Calculated properties

| compound | system | functional | remark | log10 of the reaction rate per free site in s⁻¹ from the gas phase at 1 Torr and 25 °C | log10 of the reaction rate per free site in s⁻¹ from the gas phase at 1 Torr and 250 °C | log10 of the reaction rate per free site in s⁻¹ from the gas phase at 1 Torr and 600 °C | log base 10 of the per-second reaction rate constant of the adsorbed species at 25 °C | log base 10 of the per-second reaction rate constant of the adsorbed species at 250 °C |
|---|---|---|---|---|---|---|---|---|
| α-quartz SiO2(0001) with 9.7 geminal silanols per nm² | etch step (*O)2SiF(OH) + HF(g) → (*O)2SiF2 + H2O(g) (HF replacing OH), 1.44 nm² cell | transition-state theory on RPBE//r²SCAN+rVV10 | r2SCAN+rVV10 missed its lab check on barriers | -13.2 | -6.7 | -3.2 | -7.2 | 1.1 |